First-principles data

compound  symmetry  case  theory  average nearest-neighbor distance [Å]  geometric slab thickness excluding atomic radii [Å]  shortest nearest-neighbor distance [Å]
Ba2AgSb  #225  (110) slab, 11.6 Å thick layer  DFT-PBEsol  3.436  8.657  3.408